Calculated properties

r2SCAN molecular dynamics predicts that one impact of a neutral 50 eV Ar atom on adsorbate-free buckled-dimer Ge(100)-p(2×2) surface (incident along the normal, on a line that passes 0.78 Å from Ge 3.0 Å below the top and 1.28 Å from Ge 4.4 Å below the top, slab at 0 K, at the moment of the greatest force on the projectile) (remark: one trajectory, not a mean) has a force on the bombarding species of 70.9 eV/Å, a distance between the projectile and the nearest Ge atom of 1.44 Å, a signed depth of the projectile from the uppermost host atom (positive downward) of 1.98 Å and a projectile KE of 20.41 eV. HSE06 hybrid DFT predicts that C on Si's site next to Mg on Si's site in beta-Si3N4 (space group P63/m) (in its lowest form at each charge) (remark: the supercell may bias an open shell's anisotropy; not checked against measurements) has a sensitivity of the defect formation energy to biaxial tensile strain in the (001) plane, charge state -1, electron chemical potential at the VBM of -233 meV/%, a rate of change of the formation energy with uniaxial-stress tensile strain along [100], q = -1, Fermi energy at the valence band edge, lowest value over orientations of -177 meV/% and a maximum strain derivative of the defect formation energy over orientations, uniaxial tension along [100], charge state -1, Fermi level at the VBM of 59 meV/%. optB88-vdW//rev-vdW-DF2 predicts that CH3OH on Ru(0001) with 5.9 preadsorbed O atoms per nm² (1.02 nm² cell) (remark: the same calculation in rev-vdW-DF2 missed its lab check on clean surfaces) has a binding energy to the surface (negative if bound) of -1.08 eV and a shift in adsorption energy vs. the clean surface (positive if weaker) of -0.30 eV. PBE0-D3(BJ)//ωB97X-D3(BJ) gives the gas-phase ion-pair formation e⁻ + Ti(OMe)4(AsH3) → Ti(OMe)3(AsH3)⁺ + OCH3⁻ + e⁻ (remark: not checked against measurements) a 0 K thermochemical threshold energy of 7.72 eV. DD-r2SCAN predicts that an Au_Ti center in tetragonal STO (space group I4/mcm) (net spin 1 μB at charge 0 and 0 μB at charge -1) (remark: one charge is never the lowest (negative U); depends on the cell's size; may include a distortion of the host itself; such values missed their lab check) has a vertical transition energy for radiative electron capture, initial charge state 0 of 0.45 eV, a vertical optical ionization energy, electron to the conduction band, initial charge state -1 of 2.90 eV, an E_em for hole capture at q = -1 (vertical, if radiative) of 0.85 eV and a vertical hole photoionization energy of the defect in charge state 0 of 3.30 eV. transition-state theory on RPBE//r2SCAN+rVV10 predicts that the reaction C(CH3)3* → H* + CH2C(CH3)2(g) (β-hydride elimination; the group's β H atom goes to a surface Ga atom that is two bonds from its site) at the two atoms of one dimer (Ga-C(CH3)3 and bare As) on GaAs(001)-c(4×4)α, otherwise clean (the dimer is the middle one of its block, 1.28 nm² cell) (remark: not checked against measurements) has a log10(k/s⁻¹) at 400 °C of 0.4, a log10(k/s⁻¹) at 550 °C of 2.7 and a log10(k/s⁻¹) at 700 °C of 4.4. r2SCAN+rVV10 predicts that a surface O atom (bonded to Si, and to In of the adsorbate; 0.3 Å below the adsorbate-free surface's top heavy atom) beside the adsorbed product of the step O-InMe2* → O-In(CH2)* + CH4 (earlier: InMe3 binds at O-H and loses Me as CH4) on (101) surface of α-cristobalite SiO2 with a single-silanol density of 4.9 nm⁻² (coverage 0.61 per nm²) (remark: the product may have lower forms) has a d_O-Si of 1.61 Å and a substrate–adsorbate bond distance d(O–In) of 2.03 Å. B2GP-PLYP-D3(BJ)//ωB97X-D3(BJ) predicts that gaseous LaCl3(NMe3) (name: trichloro(trimethylamine)lanthanum) (remark: not checked against measurements) has a vertical ionization potential of 10.62 eV, an adiabatic ionisation energy (cation relaxes to weakly associated fragments) of 8.67 eV, an EA_ad of 0.50 eV and a vertical electron detachment energy of the anion of 1.16 eV. harmonic transition-state theory on optB88-vdW//rev-vdW-DF2 predicts that breakdown of CNH2 already adsorbed on platinum (111) into NH2* and adsorbed C (remark: the same calculation in rev-vdW-DF2 missed its lab check on barriers) has a log10 of the forward rate constant in s⁻¹ at 200 °C of -9.6, a log10 of the forward rate constant in s⁻¹ at 300 °C of -5.7, a log10 of the forward rate constant in s⁻¹ at 400 °C of -3.0 and a lg(k_rev/s⁻¹) at 300 °C, site-normalised, unit coverages of 2.8. r2SCAN on HSE06 geometries predicts that a Cr_Ti center in anatase titania (space group I41/amd) (charge 0, spin 1, about C2v symmetry, nucleus: O with 3 Ti at 1.93 to 1.98 Å, 3.8 Å from the atom with the most spin, mean of 4 alike) (remark: in a test radical the isotropic part was over 25% off the all-electron value) has an isotropic ¹⁷O hyperfine constant A_iso of 0.46 MHz and an axial component of the ¹⁷O hyperfine tensor, (A∥ − A_iso)/2 of 0.27 MHz. r2SCAN+rVV10 on rev-vdW-DF2 geometries predicts that an ordered monolayer of the alcohol C12H26O (R-OH → RO* + ½ H2, R = dodecyl) on Rh(111) (clean surface) (4.02 molecules per nm², 1 per cell) (remark: not checked against measurements) has a per-molecule reaction energy ΔE_r (from the uncoated surface and gaseous reactant, ΔE_r < 0 favorable) of -1.46 eV and a substrate workfunction (WF) before SAM deposition of 5.24 eV. DD-PBE0 on HSE06 geometries gives a Hg_Al center in corundum (aluminum oxide) (charge 0, spin 1/2, about C1 symmetry, nucleus: O with 3 Al at 1.87 to 2.02 Å and 1 Hg at 2.20 Å, with the most spin) an isotropic ¹⁷O hyperfine constant A_iso of -58.2 MHz, an axial component of the ¹⁷O hyperfine tensor, (A∥ − A_iso)/2 of -44.4 MHz, a ¹⁷O quadrupolar coupling constant C_Q of -4.63 MHz and a ∫(ρ↑ − ρ↓) dV over the atom's Voronoi cell of 0.255 electrons.